| formula | space group | functional | result |
|---|---|---|---|
| KCoS₂ | P3̄m1 | r2SCAN shifted to the HSE06 gap | long-wavelength limit of the optical refractive index n_∞ 2.71; ε_inf 7.33; optical constant n at 589 nm 3.04; zero-frequency electronic birefringence Δn(0) 0.486; optical birefringence at 589 nm 0.709; direct-transition absorption onset at α = 1 × 10⁴ cm⁻¹ 2.79 eV |
| LiNbO3-type FeScO₃ | - | r2SCAN+U shifted to the HSE06 gap | long-wavelength limit of the optical refractive index n_∞ 2.17; ε_inf 4.70; optical constant n at 589 nm 2.25; zero-frequency electronic birefringence Δn(0) 0.062; optical birefringence at 589 nm 0.069; Abbe value 19 |
| K3AlSb2 | Ibam | r2SCAN+rVV10 shifted to the HSE06 gap | long-wavelength limit of the optical refractive index n_∞ 2.61; ε_inf 6.82; optical constant n at 589 nm 3.22; zero-frequency electronic birefringence Δn(0) 0.153; optical birefringence at 589 nm 0.268; direct-transition absorption onset at α = 1 × 10⁴ cm⁻¹ 1.83 eV |
| C₁₀H₁₄FN₅O₅ | P2₁ | r2SCAN+rVV10 shifted to the HSE06 gap | long-wavelength limit of the optical refractive index n_∞ 1.68; ε_inf 2.83; optical constant n at 589 nm 1.71; zero-frequency electronic birefringence Δn(0) 0.267; optical birefringence at 589 nm 0.303; Abbe value 30 |